Computed values

Calculations on the neutral point defect Cᵢ in BaAu₅ (space group P6/mmm, no. 191) (in the gold-rich limit, using a cell of 36 atoms) with r2SCAN yield a formation energy of 3.61 eV.
Calculations on the neutral point defect V_O (site 1 of 3) in ZrTi₃O₈ (space group C222, no. 21) (36-atom supercell, elemental reference states) with r2SCAN (remark: doubtful: it includes the strain energy of another functional's geometry) yield a formation energy of 5.03 eV.
With r2SCAN, we obtain for the neutral point defect C_Si in Ge₂SiC (space group P4̄m2, no. 115) (32-atom supercell, elemental reference states) a formation energy of 0.47 eV.
With PBEsol, we obtain for the neutral point defect Taᵢ in α-ditantalum carbide (space group P3̄m1, no. 164) (in the carbon-rich limit, using a cell of 27 atoms) a formation energy of 10.26 eV.
Calculations on the neutral point defect Oᵢ in ZrSiC₂ (space group R3m, no. 160) (28-atom supercell, elemental reference states) with LDA (remark: doubtful: it includes the strain energy of another functional's geometry) yield a formation energy of -3.17 eV.
Calculations on the neutral point defect V_Te in Cd₂SeTe (space group P4̄m2, no. 115) (referenced to the elemental phases, 32 atoms per supercell, biaxial ε∥ = +2% in (001)) with PBEsol yield a formation energy of 2.50 eV.
With PBEsol, we obtain for the neutral point defect V_Si in Ge₃Si₃N₈ (space group P6̄, no. 174) (42-atom supercell, elemental reference states) a formation energy of 11.88 eV.
With PBE, we obtain for the neutral point defect Sn_Zn (site 2 of 2) in Zn₂SnGeO₆ (space group R3, no. 146) (40-atom supercell, elemental reference states) a formation energy of 2.12 eV.
Calculations on a neutral Y-on-Sc antisite (site 2 of 2) in YSc2In2N5 (space group R3m) (30-atom cell, from the pure elements) with r2SCAN yield a formation energy of 0.52 eV.
Calculations on the neutral point defect V_Sn in rocksalt tin antimonide (space group Fm3̄m, no. 225) (in the antimony-rich limit, using a cell of 32 atoms) with PBEsol yield a formation energy of 1.26 eV.
With PBEsol, we obtain for a neutral Zn vacancy in MgCd2ZnO4 (space group P3m1) (32-atom cell, from the pure elements) a formation energy of 5.71 eV.
With PBEsol, we obtain for a neutral Ge-on-Si antisite (site 5 of 12) in SnGe3Si12 (space group P1) (32-atom cell, from the pure elements) a formation energy of -0.02 eV.